DFT results

formula; symmetry; case; functional; remark; result
scheelite-type KTcO4; -; (001) face; band alignment (HSE06, as a correction to r2SCAN+rVV10); about 1.1 eV more on a face of like energy; ΔEc vs rutile TiO2 (HSE06, most stable face) 0.96 eV
Cd1 Ga1 Sb1 Te1; Pmn21, No. 31; (010) face, against: TiO2; band alignment (HSE06, as a correction to r2SCAN+rVV10); -; "ΔEc vs rutile TiO2 (HSE06, most stable face) 1.27 eV; energy barrier for hole transfer from rutile-phase TiO2 calculated with HSE06 -3.42 eV; HSE06 barrier height min(Φe, Φh) from TiO2 (rutile) -3.42 eV"
Al1 Sb1 Te1 Zn1; Pmn21, No. 31; (010) face, against: TiO2; band alignment (HSE06, as a correction to r2SCAN+rVV10); -; "ΔEc vs rutile TiO2 (HSE06, most stable face) 1.97 eV; energy barrier for hole transfer from rutile-phase TiO2 calculated with HSE06 -3.21 eV; HSE06 barrier height min(Φe, Φh) from TiO2 (rutile) -3.21 eV"